DFT results

Task: estimate the r2SCAN with HSE06 band edges result for the Ta_{i} defect in cubic BAs (remark: a lower state may be missing).
Answer: lowest stable charge -1 e

Task: estimate the r2SCAN with HSE06 band edges result for the Br_{Ge} defect in diamond-cubic Ge (remark: a further charge may be stable; this method missed its lab check).
Answer: lowest stable charge -1 e

Task: estimate the HSE06 result for interstitial Ta in In4AsP3 (P-43m) (an ordered alloy) (remark: a lower state may be missing; this method missed its lab check).
Answer: lowest stable charge 0.00 e

Task: estimate the DD-RSH-CAM result for the Ru_{i} defect in baddeleyite-type HfO2 (remark: a lower state may be missing; this method missed its lab check).
Answer: lowest stable charge -2 e

Task: estimate the HSE06 result for the Cu_{Si} defect in zinc-blende Ge0.5Si0.5 (remark: a charge may not be stable; a lower state may be missing; a further charge may be stable; this method missed its lab check).
Answer: lowest stable charge -2 e

Task: estimate the HSE06 result for the Cr_{Zn} defect in GaInZnO4 (R3m) (remark: a further charge may be stable; this method missed its lab check).
Answer: lowest stable charge 0.00 e

Q: What does r2SCAN with HSE06 band edges give for Ir on Ga's site in zinc-blende GaAs (F-43m)?
A: The lowest stable charge is -1 e.

Task: estimate the HSE06 result for the Li_{Mg} defect in normal spinel Al2MgO4 (remark: a lower state may be missing; a further charge may be stable; not checked against measurements).
Answer: lowest stable charge -1 e

Q: What does r2SCAN with HSE06 band edges give for the Al_{i} defect in β-Si3N4 (remark: a lower state may be missing; a charge may not be stable; a further charge may be stable; the carriers may be the host's own)?
A: The lowest stable charge is -5 e.

Q: What does r2SCAN with HSE06 band edges give for Cu on Ga's site in zinc-blende GaP (F-43m) (remark: a further charge may be stable; this method missed its lab check)?
A: The lowest stable charge is -2 e.

Q: What does r2SCAN with HSE06 band edges give for the O_{C} defect in diamond (C) (remark: a charge may not be stable)?
A: The lowest stable charge is -2 e.

Q: What does HSE06 give for the Ni_{C} defect in 4H-SiC (P63mc) (on the 2a site with 4 Si neighbours at a mean 1.89 Å) (remark: a charge may not be stable; this method missed its lab check)?
A: The lowest stable charge is -2 e.